Within r2SCAN+rVV10, the Zn₂Sn₂SbAs₃ (001) surface (space group No. 5) (terminated by a half layer of Sb, with Zn beneath) is found to have a change in distance of the outermost Sb atoms from the slab midplane on relaxation of -0.06 Å.

the Ruddlesden–Popper Sr₃Ti₂O₇ (101) surface (space group No. 139) (terminated by a half layer of O, with TiO, O and Sr beneath) was studied in r²SCAN, where its change in distance of the outermost O atoms from the slab midplane on relaxation equals -0.14 Å.

the lithium hexafluoroantimonate (101̄4) surface (space group No. 148) (F-terminated, with F beneath) was studied in r²SCAN, where its change in distance of the outermost F atoms from the slab midplane on relaxation equals 0.07 Å.

Within r²SCAN, the Sr₂RuO₅ (100) surface (space group No. 62) (terminated by 2 O, with Sr (out of SrRu), O, Ru (out of SrRu) and SrO beneath) is found to have a change in distance of the outermost O atoms from the slab midplane on relaxation of -0.10 Å.

Within r2SCAN+U, the nickel niobate (100) surface (space group No. 136) (terminated by 3 O, with NiNb₂ beneath) is found to have a change in distance of the outermost O atoms from the slab midplane on relaxation of 0.07 Å.

the YAl₂Si₂ (101̄1) surface (space group No. 164) (Al-terminated, with Si beneath) was studied in r²SCAN, where its change in distance of the outermost Al atoms from the slab midplane on relaxation equals -0.42 Å.

Within r²SCAN, the (100) surface of V4SiSe4S4 (space group F-43m) (ending in 2 Se over 2 S) is found to have a change in distance of the outermost Se atoms from the slab midplane on relaxation of 0.05 Å.

Within r²SCAN, the alpha-Ti₂Se (100) surface (Se-terminated, with TiSe beneath) is found to have a change in distance of the outermost Se atoms from the slab midplane on relaxation of -0.11 Å.